First-principles data

| Compound | Symmetry | Functional | Result |
|---|---|---|---|
| Al4AsPSb2 | P-42m | DFT (PBEsol) | electron effective mass 0.16 electron masses |
| LiSnSb | Cmc21 | PET-OMat-S (machine-learned potential) | volume 26 Å³ per atom |